DFT results

P_Se point defect in suspended monolayer 1T-HfSe2 by r²SCAN+rVV10 (remark: a shallow level, mostly set by the cell's size; depends on the cell's size; one charge is never the lowest in HSE06 (negative U); such values missed their lab check) => (0/-) charge transition level above the VBM 0.20 eV, (0/-) charge transition level below the CBM 0.75 eV, absolute (0/-1) transition level (vacuum level = 0) -5.70 eV
Cd on Sn's site in free-standing monolayer 1T-SnSe2 by r²SCAN+rVV10 + spin-orbit coupling (remark: such values missed their lab check) => (0/-) charge transition level above the VBM 0.69 eV, (0/-) charge transition level below the CBM 0.38 eV, absolute (0/-1) transition level (vacuum level = 0) -5.60 eV, (-/2-) charge transition level above the VBM 1.29 eV, (-/2-) charge transition level below the CBM -0.21 eV, absolute (-1/-2) transition level (vacuum level = 0) -5.01 eV
monoclinic hafnium oxide in P21/c, No. 14, Ti-on-Hf substitution complexed with a N interstitial, ground-state configuration in each charge state by r2SCAN (remark: not checked against measurements) => (2+/+) charge transition level above the VBM 1.08 eV, pressure coefficient of the (+2/+1) transition level relative to the valence band maximum -11 meV/GPa, shift per unit pressure of the (+2/+1) trap depth measured from the conduction band edge, EC − ET 16 meV/GPa
anatase (titanium dioxide), Se-on-O substitution by r²SCAN with HSE06 band edges (remark: an unsure finite-size correction; the host's gap is unsure) => (6+/2+) charge transition level above the VBM 2.27 eV, (6+/2+) charge transition level below the CBM 1.36 eV
InGaZnO4 in P2/m, Li on Zn's site next to N on O's site, with its cations ordered, in its lowest form at each charge by r2SCAN (remark: the pair may not be bound; one charge would lose its carrier to a band; not checked against measurements) => (-/2-) charge transition level above the VBM 1.99 eV, pressure coefficient of the (-1/-2) transition level relative to the valence band maximum -9 meV/GPa, shift per unit pressure of the (-1/-2) trap depth measured from the conduction band edge, EC − ET 29 meV/GPa
zinc-blende GeSi in F-43m, F on Ge's site by r²SCAN with HSE06 band edges => (+/0) charge transition level above the VBM 0.19 eV, (+/0) charge transition level below the CBM 0.91 eV, (0/-) charge transition level above the VBM 0.59 eV, (0/-) charge transition level below the CBM 0.51 eV
2H-molybdenum disulfide in P63/mmc, No. 194, Ru-on-Mo substitution by DD-RSH-CAM (remark: less sure for a partly filled d or f shell) => (+/0) charge transition level above the VBM 0.35 eV, (+/0) charge transition level below the CBM 1.12 eV
CuAu-I GaAlAs2, Li-on-Al substitution, ordered alloy by DD-RSH-CAM (remark: may be too deep) => (0/-) charge transition level above the VBM 0.24 eV, (0/-) charge transition level below the CBM 1.79 eV, (-/2-) charge transition level above the VBM 0.59 eV, (-/2-) charge transition level below the CBM 1.44 eV
β-silicon nitride in P63/m, No. 176, Si antisite on the N site, ground-state configuration in each charge state by r2SCAN (remark: one charge would lose its carrier to a band; not checked against measurements) => (2+/+) charge transition level above the VBM -0.24 eV, pressure coefficient of the (+2/+1) transition level relative to the valence band maximum 4 meV/GPa, shift per unit pressure of the (+2/+1) trap depth measured from the conduction band edge, EC − ET 10 meV/GPa
θ-alumina, vacancy on the Al sublattice complexed with a vacancy on the O sublattice, ground-state configuration in each charge state by DD-r²SCAN (remark: not checked against measurements) => (+/0) charge transition level above the VBM 1.83 eV, pressure coefficient of the (+1/0) transition level relative to the valence band maximum -16 meV/GPa, shift per unit pressure of the (+1/0) trap depth measured from the conduction band edge, EC − ET 61 meV/GPa
4H-silicon carbide, Pt-on-C substitution, Wyckoff 2a site, 4-fold coordinated by Si, mean neighbour distance 1.89 Å by DD-RSH-CAM (remark: spin-orbit coupling matters here, and is left out; less sure for a partly filled d or f shell; a charge may not be stable) => (2+/+) charge transition level above the VBM 2.19 eV, (2+/+) charge transition level below the CBM 1.15 eV, (+/0) charge transition level above the VBM 2.38 eV, (+/0) charge transition level below the CBM 0.96 eV, (0/-) charge transition level above the VBM 3.26 eV, (0/-) charge transition level below the CBM 0.07 eV
vanadium on W's site in free-standing monolayer WS2 (2H) under 2% biaxial compression by rev-vdW-DF2 (remark: such values missed their lab check) => (0/-) charge transition level above the VBM 0.52 eV, (0/-) charge transition level below the CBM 1.36 eV, absolute (0/-1) transition level (vacuum level = 0) -5.33 eV
B-tantalum pentoxide in C2/c, No. 15, In-on-Ta substitution by DD-RSH-CAM => (0/-) charge transition level above the VBM 1.37 eV, (0/-) charge transition level below the CBM 4.28 eV, (-/2-) charge transition level above the VBM 2.18 eV, (-/2-) charge transition level below the CBM 3.48 eV
2H-tungsten diselenide in P63/mmc, No. 194, Fe interstitial by HSE06 (remark: a lower state may be missing; less sure for a partly filled d or f shell; this method missed its lab check) => (+/0) charge transition level above the VBM 1.41 eV, (+/0) charge transition level below the CBM 0.10 eV
monoclinic zirconia in P21/c, No. 14, Cr interstitial by DD-RSH-CAM (remark: a lower state may be missing; less sure for a partly filled d or f shell; this method missed its lab check) => (4+/3+) charge transition level above the VBM 0.84 eV, (4+/3+) charge transition level below the CBM 5.44 eV, (3+/2+) charge transition level above the VBM 2.81 eV, (3+/2+) charge transition level below the CBM 3.47 eV, (2+/+) charge transition level above the VBM 4.83 eV, (2+/+) charge transition level below the CBM 1.46 eV
free-standing TiS3 monolayer with an O adatom by rev-vdW-DF2 (remark: the same atoms are lower as another defect; such values missed their lab check) => (+/0) charge transition level above the VBM -0.21 eV, (+/0) charge transition level below the CBM 0.50 eV, absolute (+1/0) transition level (vacuum level = 0) -5.79 eV
an extra Sr atom in amorphous Al2O3, mean over cells' lowest sites by HSE06 on r²SCAN geometries (remark: not checked against measurements; a learned potential made the glass; charge or spin leaves the guest in some cells; a charge between them is left out, as it didn't stay on the guest) => (2+/0) charge transition level above the VBM 4.66 eV
Sn-substitutional Sb in freestanding ML SnO by r²SCAN+rVV10 (remark: one charge is never the lowest in HSE06 (negative U); such values missed their lab check) => (+/0) charge transition level above the VBM 2.17 eV, (+/0) charge transition level below the CBM 1.25 eV, absolute (+1/0) transition level (vacuum level = 0) -3.69 eV, (0/-) charge transition level above the VBM 2.35 eV, (0/-) charge transition level below the CBM 1.06 eV, absolute (0/-1) transition level (vacuum level = 0) -3.50 eV
cristobalite-like germanium diselenide in I-42d, No. 122, F-on-Se substitution by r²SCAN+rVV10 with HSE06 band edges + a polaron self-interaction correction (remark: may be too deep; a charge may not be stable; this method missed its lab check) => (0/-) charge transition level above the VBM 1.21 eV, (0/-) charge transition level below the CBM 1.16 eV
h-boron nitride, Fe-on-B substitution by r²SCAN+rVV10 with HSE06 band edges (remark: less sure for a partly filled d or f shell; the host's gap may be too narrow; this method missed its lab check) => (+/0) charge transition level above the VBM 1.27 eV, (+/0) charge transition level below the CBM 4.24 eV, (0/-) charge transition level above the VBM 3.80 eV, (0/-) charge transition level below the CBM 1.72 eV, (-/2-) charge transition level above the VBM 4.87 eV, (-/2-) charge transition level below the CBM 0.64 eV
alpha-quartz silica in P3221, No. 154, Cr interstitial by HSE06 (remark: a lower state may be missing; less sure for a partly filled d or f shell; the host's gap may be too narrow; this method missed its lab check) => (2+/+) charge transition level above the VBM 3.90 eV, (2+/+) charge transition level below the CBM 3.93 eV, (+/0) charge transition level above the VBM 6.04 eV, (+/0) charge transition level below the CBM 1.78 eV
zincblende boron phosphide in F-43m, No. 216, La-on-B substitution by G0W0@r²SCAN + r²SCAN relaxation energies (remark: not converged with the cell's size; less sure for a partly filled d or f shell; not checked against measurements) => (+/0) charge transition level above the VBM 0.66 eV
magnesium oxide (MgO) in Fm-3m, No. 225, Ge-on-Mg substitution, ground-state configuration in each charge state by r2SCAN (remark: not checked against measurements) => (2+/0) charge transition level above the VBM 3.27 eV, pressure coefficient of the (+2/0) transition level relative to the valence band maximum 25 meV/GPa, shift per unit pressure of the (+2/0) trap depth measured from the conduction band edge, EC − ET 36 meV/GPa
YAG (YAG), Ru-on-Al substitution, Wyckoff 16a site, 6-fold coordinated by O, mean neighbour distance 1.92 Å by DD-RSH-CAM (remark: less sure for a partly filled d or f shell; the carriers may be the host's own; a charge may not be stable; the host's gap may be too wide) => (3+/2+) charge transition level above the VBM 1.35 eV, (3+/2+) charge transition level below the CBM 6.73 eV